Computed values

DFT (PBEsol) gives MgCaZn3Se5 [#44] a mh* (harmonic average over directions) of 0.818 m_0.

hybrid DFT (HSE06) gives V2W3 [#166] a stiffness matrix element C33 of 331.5 GPa, a stiffness matrix element C44 of 119.0 GPa, a Poisson's ratio (Hill) of 0.346, a vL (polycrystal) of 5.236 km s⁻¹, a transverse wave speed cT in a polycrystalline solid of 2.542 km s⁻¹ and a Debye temperature from elastic constants of 347.5 K.

DFT (r2SCAN) predicts that TiNb2Mo3 [#35] (biaxial ε∥ = +1.2%, (100) plane) (remark: without LO-TO splitting) has an ω_max(Γ) of 241 cm^-1.

PET-OMAD-S (machine-learned potential) gives Ti4GeC2P [#187] a stiffness matrix element C44 of 150.0 GPa, a Poisson's ratio (Hill) of 0.231, a vL (polycrystal) of 7.709 km s⁻¹, a transverse wave speed cT in a polycrystalline solid of 4.560 km s⁻¹ and a Debye temperature from elastic constants of 646.1 K.

DFT (PBEsol) predicts that Ni4BC [#123] has a lowest zone-centre optic mode frequency (negative when imaginary) of 74.11 cm^-1.

DFT (PBEsol) gives Hg2SnGeAs4 [#82] (remark: without LO-TO splitting) an ω_max(Γ) of 246 cm^-1.

RS-DDH gives Tl2ICl [#38] (biaxial ε∥ = +1%, (001) plane) a calculated band gap of 2.6 eV.

MACE-MPA-0 (machine-learned potential) gives Sr2CoRuFe2Si4 [#21] (remark: without LO-TO splitting) an ω_max(Γ) of 351 cm^-1.